First-principles data

[PBEsol] α-cristobalite SiO2(101) with 4.9 single silanols per nm², band of the bend of OH bonded to Si (the 2nd highest in wavenumber of 3 such; one mode per cell) at the reacting site after the step O-SiH2I* + H2O → O-SiH2(OH)* + HI (earlier: SiH2I2 binds at O-H and loses I as HI), 1.6 nm² cell (remark: such values missed their lab check in r2SCAN+rVV10; the product may have lower forms): ν̃_harm = 1050 cm-1
[r²SCAN+rVV10] clean Si(100)-p(2×2) with buckled dimers, band of the skeletal bend at N bonded to two C and Si (mixed with the motion of the slab's own bonds; skeletal bend at Si bonded to N and three Si; the lower in wavenumber of 2 such; one mode per cell) at the reacting site after the step Hf(NEtMe)4 → Hf(NEtMe)3* + NEtMe*, supercell cross-section 1.2 nm² (remark: the product may have lower forms; less sure, as it couples to atoms that were held): ν̃_harm = 373 cm-1
[r2SCAN] 4H-SiC, oxygen-silicon pair (O_i–Si_C), 4H polytype, charge 0, C1 symmetry, local vibrational mode: the 3rd highest of 3 found about its light atoms, an asymmetric Si-Si-Si stretch, in a phonon gap (remark: its lab check passed, but had no case like this; the structure changed as it relaxed): ν_harm = 672 cm-1, ¹⁸O-labelled mode wavenumber in the harmonic approximation (label replacing the ¹⁶O of the defect) = 668 cm-1, harmonic frequency with the defect's ²⁸Si replaced by ³⁰Si = 665 cm-1
[PBEsol] hydroxylated monoclinic HfO2(-111), with 2.3 terminal OH and 2.3 bridging OH per nm², band of the O-H stretch of OH bonded to two Hf (the higher in wavenumber of 2 such; one mode per cell) at the reacting site after the step O-HfCl3* + H2O → O-HfCl2(OH)* + HCl (earlier: HfCl4 binds at O-H and loses Cl as HCl), 1.3 nm² cell (remark: such values missed their lab check in r2SCAN+rVV10; the product may have lower forms): ν̃_harm = 3638 cm-1
[r²SCAN+rVV10] hydroxylated α-Al2O3(0001), with 15.3 bridging OH per nm², band of the C-C stretch of CH3 bonded to C (one mode per cell) at the reacting site after the step O-H* + Hf(MeCp)2Me(OMe) → O-Hf(MeCp)2(OMe)* + CH4, 1.4 nm² cell (remark: such values missed their lab check in r2SCAN+rVV10; the product may have lower forms): ν̃_harm = 644 cm-1, harmonic frequency with H replaced by D = 584 cm-1
[PBEsol at r²SCAN's lattice] beta-Si3N4 in P63/m, hafnium-carbon pair (Hf_Si–C_Si), charge 0, C1 but nearly Cs symmetry, local vibrational mode: the 2nd highest of 2 (remark: may lie within the host's longitudinal optical band): ν_harm = 1197 cm-1
[r2SCAN] Ge, hydrogen-silicon pair (H_i–Si_Ge), at the measured lattice, charge -1, C3v symmetry, local vibrational mode: the 2nd highest of 3, a bend or wag of H across its bond to Si, 2-fold degenerate (remark: the cell may be too small): ν_harm = 819 cm-1, harmonic wavenumber for a supercell of 64 lattice sites with single-k-point sampling = 835 cm-1, ω_harm (defect H → D) = 585 cm-1
[rev-vdW-DF2] a-Ta2O5 with 4.7 surface OH sites per nm², band of the Ta-O stretch of OH bonded to Ta (mixed with the bend of OH bonded to Ta; the lower in wavenumber of 2 such; one mode per cell), supercell cross-section 1.3 nm² (remark: such values missed their lab check in r2SCAN+rVV10; one small patch, and a learned potential made the glass; less sure, as it couples to atoms that were held): ν̃_harm = 557 cm-1
[PBEsol at r²SCAN's lattice] zinc-blende CdTe in F-43m, interstitial H, charge -1, C2v symmetry, local vibrational mode: the 2nd highest of 3: harmonic wavenumber for a supercell of 64 lattice sites with single-k-point sampling = 815 cm-1
[r2SCAN] monoclinic ZrO2 in P21/c, interstitial H, charge -1, C1 symmetry, local vibrational mode: the highest of 3: ν_harm = 1446 cm-1, ω_harm (defect H → D) = 1038 cm-1
[ωB97X-D3(BJ)] gaseous CrOF, name: fluorooxochromium: mode 1 harmonic frequency (3 modes sorted low to high) = 172 cm-1, mode 2 harmonic frequency (3 modes sorted low to high) = 677 cm-1, mode 3 harmonic frequency (3 modes sorted low to high) = 1029 cm-1